r2SCAN+U run on Rb2FeF4 (I4/mmm) finished: formation enthalpy = -2.83 eV atom⁻¹
DFT (r2SCAN) run on Na2BeSiO4 (Pc, #7) finished: formation enthalpy = -2.67 eV atom⁻¹
DFT (r2SCAN) run on Ba2InS3Br (Amm2) finished: electronic contribution to the dielectric constant from r2SCAN = 4.36
DFT (r2SCAN) run on Ta3Ni2SiC (Fd-3m, #227) finished: mass per unit volume = 12.93 g cm⁻³, formation energy with respect to competing phases = 27 meV atom⁻¹, cohesive energy of the solid = 7.13 eV atom⁻¹, electronic density of states at the Fermi level N(E_F) = 0.44 per eV per atom